DFT results

Q: What does CCSD(T)//PBE0-D3(BJ) give for the gas-phase reaction [Lu(NH2)3]2 → 2 Lu(NH2)3 (remark: not checked against measurements)?
A: The enthalpy of dissociation at 298 K is 296.3 kJ/mol.

Task: estimate the optB88-vdW//PBE0-D3(BJ) result for the gas-phase reaction Hf2I8 → 2 HfI4 (remark: not checked against measurements).
Answer: ΔH$_{diss}$(298 K) 14.7 kJ/mol

Task: estimate the ωB97M(2)//PBE0-D3(BJ) result for the gas-phase reaction [Cd(OiPr)2]2 → 2 Cd(OiPr)2 (remark: not checked against measurements).
Answer: enthalpy of dissociation at 298 K 162.0 kJ/mol

Q: What does ωB97M-V//PBE0-D3(BJ) give for the gas-phase reaction [Ta(OMe)5]2 → 2 Ta(OMe)5 (remark: not checked against measurements)?
A: The enthalpy of dissociation at 298 K is 161.9 kJ/mol, the Gibbs energy change on reaction at 298 K and 1 bar is 89 kJ/mol, the Gibbs energy change on reaction at 500 K and 1 bar is 41 kJ/mol and the Gibbs energy change on reaction at 700 K and 1 bar is -6 kJ/mol.

Task: estimate the ωB97M(2)//PBE0-D3(BJ) result for the gas-phase reaction Rh2Cl2(CO)4 → 2 RhCl(CO)2 (remark: not checked against measurements).
Answer: ΔH$_{diss}$(298 K) 263.0 kJ/mol

Q: What does ωB97M(2)//PBE0-D3(BJ) give for the gas-phase reaction [Y(iPr)3]2 → 2 Y(iPr)3 (remark: not checked against measurements)?
A: The enthalpy of dissociation at 298 K is 220.0 kJ/mol.

Q: What does rev-vdW-DF2//PBE0-D3(BJ) give for the gas-phase reaction Ru3(CO)12 → 3 Ru(CO)4 (remark: not checked against measurements)?
A: The ΔH$_{diss}$(298 K) is 342.7 kJ/mol.

Q: What does r2SCAN-D4//PBE0-D3(BJ) give for the gas-phase reaction [ZnCl(NEtMe)]2 → 2 ZnCl(NEtMe) (remark: not checked against measurements)?
A: The enthalpy of dissociation at 298 K is 178.6 kJ/mol.

Task: estimate the ωB97M-V//PBE0-D3(BJ) result for the gas-phase reaction [GaH2Br]2 → 2 GaH2Br (remark: not checked against measurements).
Answer: enthalpy of dissociation at 298 K 98.4 kJ/mol, Gibbs energy change on reaction at 298 K and 1 bar 50 kJ/mol, Gibbs energy change on reaction at 500 K and 1 bar 17 kJ/mol and Gibbs energy change on reaction at 700 K and 1 bar -16 kJ/mol

Task: estimate the r2SCAN-D4//PBE0-D3(BJ) result for the gas-phase reaction [LuCl3]2 → 2 LuCl3 (remark: not checked against measurements).
Answer: enthalpy of dissociation at 298 K 224.3 kJ/mol

Q: What does ωB97M-V//PBE0-D3(BJ) give for the gas-phase reaction [B(NHtBu)3]2 → 2 B(NHtBu)3 (remark: not checked against measurements; a species has a lower, rearranged form; the dimer is a loose pair)?
A: The enthalpy of dissociation at 298 K is 35.7 kJ/mol, the Gibbs energy change on reaction at 298 K and 1 bar is -25 kJ/mol, the Gibbs energy change on reaction at 500 K and 1 bar is -71 kJ/mol and the Gibbs energy change on reaction at 700 K and 1 bar is -117 kJ/mol.

Task: estimate the r2SCAN-D4//PBE0-D3(BJ) result for the gas-phase reaction [ZnH(NEtMe)]2 → 2 ZnH(NEtMe) (remark: not checked against measurements).
Answer: enthalpy of dissociation at 298 K 139.1 kJ/mol